| Compound | Symmetry | System | Theory | Result |
|---|---|---|---|---|
| Ti3Pt4 | I4/mmm | -1.6% strain applied along the [100] axis | GGA-PBEsol | frequency of the lowest Γ-point optical mode (negative values denote imaginary frequencies) 64.76 cm-1 |
| ordered Mg0.5Cd0.5PtIn | P-4m2 | +2% equibiaxial strain in (001) | HSEsol | computed Eg 0.00 eV |
| La2Rh4Zn5In | Cmmm | - | r²SCAN | mass per unit volume 8.615 g/cc; mean nearest-neighbor separation 2.677 Å; cell length a 5.492 Å; b 9.575 Å; lattice constant c 8.292 Å; average distance from Zn to its 8 nearest neighbors 2.675 Å |
| Cu3AlNi2 | P3m1 | on the lattice of Ru3AlNi2 | PET-OMat-S (machine-learned potential) | frequency of the lowest Γ-point optical mode (negative values denote imaginary frequencies) 63.16 cm-1 |